1. amorphous SiO2 film surface with an areal OH density of 4.1/nm², tricarbonyl(cycloheptatriene)molybdenum adsorbed on a full inhibitor layer of butylphosphonic acid (bound by BuPO3H2 + OH* → PC4H10O3* + H2O; 3.4 per nm²), 1.45 nm² cell, gas at 10 Pa: transition-state theory on optB88-vdW//r2SCAN+rVV10 (remark: not checked against measurements; one patch of a glass that a learned potential made; the slab has a lower form; with estimated vibrations) log10 θ_mol,eq (fractional, non-reactive) at 250 °C -6.5
2. amorphous InGaZnO4 (cooled at 270 K/ps), O atom (neighbours Ga at 1.84 Å (which has 4 O), Ga at 1.92 Å (4 O), In at 2.24 Å (5 O), In at 2.46 Å (6 O); 3.13 Å from the defect) at an O vacancy (charge +2; the missing O was bonded to 1 In, 1 Ga and 1 Zn; nearest metals Zn at 1.7 Å, In at 2.1 Å, Ga at 2.9 Å, Zn at 3.2 Å and Zn at 3.5 Å): LAK on r2SCAN geometries (remark: such values missed their lab check; a learned potential made the glass; includes a lasting rearrangement of the glass) ¹⁷O quadrupolar coupling constant C_Q -2.93 MHz, quadrupole asymmetry parameter η 0.47
3. breakdown of CCC already adsorbed on ruthenium (0001) into C2* and adsorbed C: RPBE//rev-vdW-DF2 (remark: not checked against measurements) reaction energy relative to isolated adsorbed species, without coadsorbate interactions -0.23 eV
4. clean Mo(110), reaction [C6H12BO2]* + MoCl5 → Cl* + [C6H12BO2]MoCl4* at a full inhibitor layer of pinacolborane (bound by HBpin → BC6H12O2* + ½ H2; 2.6 per nm²), 1.54 nm² cell: r2SCAN+rVV10 (remark: not checked against measurements; from a constrained structure, not a true saddle) ETS relative to the separated reactants 1.32 eV
5. monoclinic HfO2, Cd incorporated on the Hf sublattice (Cd(Hf)), net spin 2 μB at charge +2 and 1 μB at charge +1: hybrid DFT (HSE06) (remark: the same atoms are lower as another defect; the host itself traps this carrier about as well) (2+/+) level relative to the valence band maximum 0.23 eV, (2+/+) level's depth below the conduction band minimum 5.49 eV